Li1 Pd1 (P-6m2, no. 187) / DFT-PBE / density of states N(E) averaged over approximately EF ± 0.2 eV 0.321 states/eV per atom / mean carrier speed at the Fermi energy 7.374 10⁵ m/s
B3 Ir2 (C2/m, no. 12), under uniaxial strain of -0.75% in the [001] direction / RPBE / density of states N(E) averaged over approximately EF ± 0.2 eV 0.303 states/eV per atom